DFT results

HSE06 gives Cu₂GeSb₂Sr (P3̄m1, trigonal) ((0001) in-plane biaxial strain of -1%) (remark: doubtful) a computed bandgap energy of 0.20 eV.
r2SCAN+D3(BJ) gives HInS (Pm, monoclinic) a computed bandgap energy of 2.17 eV.
HSE06 gives ordered Sr₀.₅Ca₀.₅Cu₂O₂ (I4̄m2, tetragonal) a computed bandgap energy of 2.96 eV.
HSE06 predicts that ScSe₂ (C2/m, monoclinic) has a computed bandgap energy of 0.94 eV.
r2SCAN predicts that Cu₂Nb (Cmcm, orthorhombic) (lattice parameters set to VCu₂ values) has a computed bandgap energy of 0.00 eV.
TASK predicts that CsO₄Rb₂Tc (I4̄2m, tetragonal) (remark: doubtful: the cells may be in different spin or electronic states, so their differences needn't come from the stated change) has a computed bandgap energy of 1.17 eV.
HSE06 predicts that rhombohedral perovskite CrLaO₃ has a computed bandgap energy of 4.47 eV. As measured, CrLaO3 (orthorhombic, Pnma) has an optical gap of 3.4 eV (optical measurement).
PBEsol predicts that BLiSe₂ (I4̄2d, tetragonal) (-0.5% [001] uniaxial strain) has a computed bandgap energy of 1.80 eV.
PBEsol+D3(BJ) gives C₃₀H₁₅IN₉ (P1, triclinic) a computed bandgap energy of 0.00 eV.
sX-LDA gives Pb₂S₃Sn (Pmmn, orthorhombic) ((001) in-plane biaxial strain of +0.5%) a computed bandgap energy of 0.89 eV.
LAK gives In4AlAs2Sb3 (Imm2) a computed bandgap energy of 0.48 eV.
PBEsol gives PbSn4Se5 (C2/m) (+2.4% biaxial strain in the (001) plane) a computed bandgap energy of 0.00 eV.
B3PW91 gives Ca₄F₄STe (Cmmm, orthorhombic) (-1.2% [010] uniaxial strain) a computed bandgap energy of 3.74 eV.
r2SCAN+rVV10 gives Tl2MgFCl3 (Immm) a computed bandgap energy of 2.86 eV.
HSE06 predicts that Ge₃Hf (Cmcm, orthorhombic) has a computed bandgap energy of 0.00 eV.
LAK predicts that Ag2CuAl2 (I4/mmm) (on the lattice of Ag2CuIn2) has a computed bandgap energy of 0.00 eV.
HSE06 gives SnSiO4 (Cmmm) a computed bandgap energy of 4.25 eV.
HSEsol predicts that Bi₂N₂O₂Si (P3̄m1, trigonal) has a computed bandgap energy of 1.80 eV.
HSE06 predicts that Re5Fe (Cmmm) (on the lattice of Mn5Fe) has a computed bandgap energy of 0.00 eV.
HSE06+D3 gives C₁₀H₁₀F₆BrN₂P (C2/m, monoclinic) a computed bandgap energy of 5.40 eV.
HSE06 gives AgAuIn₄ (P6̄m2, hexagonal) a computed bandgap energy of 0.00 eV.
HISS+SOC predicts that C₁₂H₈AgN₅O₃ (C2, monoclinic) (at 1.5 GPa) has a computed bandgap energy of 3.62 eV.
HSE06 predicts that F₆FeK (R3̄, rhombohedral) has a computed bandgap energy of 3.56 eV.
HSE06 gives MoPt₂Se₅Te (Cm, monoclinic) (+0.75% [010] uniaxial strain) a computed bandgap energy of 0.48 eV.